1. AuCu₅ intermetallic, slab cut parallel to the (001) plane, ~13 Å slab cut parallel to {111} of the cubic parent structure, with Mg occupying the outermost Cu sites: DFT-LDA workfunction 3.77 eV